## amorphous InGaZnO$_{4}$ with a surface OH density of 6.9 nm⁻², band of the symmetric Si-O stretch of O bonded to C and Si (mixed with the O-C stretch of CH2 bonded to C and O; Ga-O stretch of O bonded to Ga and Si; one mode per cell) at the reacting site after the step O-H* + Si(OEt)4 → O-Si(OEt)3* + EtOH, cell covering 1.2 square nanometres
r²SCAN+rVV10 results
remark: one small patch, and a learned potential made the glass; the product may have lower forms
mean internuclear distance r of the bonds taking part in the stretch: 1.635 Å
Cartesian harmonic force constant k coupling the two atoms along their bond: 24.0 eV/Å²
relative weight of the specified vibration in the band: 44 %